Simulation summary

Crystal & Symmetry & Functional & Result \\
\hline
PtIrO4 & I41md & r2SCAN & shortest Ir–O distance 1.95 Å; shortest Pt–O distance 1.98 Å \\
monoclinic CaGeSiO5 & C2/c & r2SCAN & per-atom electron population of the occupied Ge(4s) states 0.6; centroid of the occupied Ge 4s PDOS (E_VBM = 0) -8.21 eV; per-atom electron population of the occupied Ge(4p) states 1.0; centroid of the occupied Ge 4p PDOS (E_VBM = 0) -5.16 eV; per-atom electron population of the occupied Si(3p) states 0.9; centroid of the occupied Si 3p PDOS (E_VBM = 0) -4.37 eV \\
NiV2O6 & Amm2 & r2SCAN+U & hull distance 99 meV atom⁻¹; mass density 3.27 g/cc \\
wurtzite indium bismuthide & - & r2SCAN+rVV10 & real part ε_1 of the complex permittivity for 633 nm light 19; dielectric loss factor ε″ at 633 nm wavelength 19 \\